Simulation summary

At the r2SCAN ΔSCF level, an O atom (of a hydroxyl; neighbours Ga at 2.10 Å (which has 5 O), In at 2.19 Å (6 O), In at 2.28 Å (6 O); H at 0.975 Å; 0.98 Å from the defect) at interstitial H (charge +1; as a hydroxyl; nearest metals In at 2.5 Å, Ga at 2.7 Å, In at 2.7 Å, In at 2.8 Å and Ga at 2.9 Å) in indium gallium oxide (amorphous, 1 In per 1 Ga) (remark: a learned potential made the glass; without the cell's charged background, about 0.2 eV higher per unit of positive charge) shows an oxygen 1s core-level binding energy minus its mean value in the film without defects of 1.31 eV.
At the r2SCAN ΔSCF level, an O atom (bonded to 3 W at 2.01 to 2.19 Å; 3.2 Å from the defect's centre; 1.1 Å outside the electrode's outer plane) at La on Hf's site (2.7 Å into the monoclinic HfO2(010) from the electrode's outer plane) in a stack of W(110)/m-HfO2(010)/W(110) MIM structure with 5.6 added oxygen atoms per nm² (remark: atoms' shifts narrowly missed their lab check; one small model of the interface; includes a wider rearrangement of the stack; atoms move off their sites) shows an O 1s CLS vs. the same atom with the defect absent of 0.20 eV.
According to HSE06 ΔSCF on r2SCAN geometries, the La_Hf–La_Zr complex in ordered Hf0.5Zr0.5O2 [Pc] (polar orthorhombic phase, Hf and Zr in alternate (001) planes, charge 0, atom: O with 1 O at 1.50 Å, 2 Hf at 2.21 to 2.27 Å and 1 Zr at 2.40 Å, 4.5 Å from the defect) (remark: such values missed their lab check) has a ΔEB(O 1s) relative to the same site in the perfect lattice of 3.32 eV and an O 1s XPS chemical shift vs. the mean of all oxygen sites in the defect-free crystal of 3.08 eV.
At the HSE06 ΔSCF on HSE06+D3(BJ) geometries level, an O atom (bonded to 3 Hf at 1.98 to 2.18 Å; 5.1 Å from the defect's centre; 3.3 Å into the amorphous HfO2 from the interface) at a Se vacancy with added 2 F (charge -1; spin moment 1 μB; 1.3 Å into the monolayer WSe2 from the interface) in a stack of monolayer WSe2 capped with amorphous HfO2 (remark: atoms' shifts narrowly missed their lab check; one small model of the interface; the mean of any spin-split line) shows an O 1s CLS vs. the same atom with the defect absent of -0.68 eV.